DFT results

HSE run on barium lanthanum tantalum oxide Ba2LaTaO6 in P2_1/c, +6.75% shear deformation between [001] and [010] finished: computed bandgap energy = 4.93 eV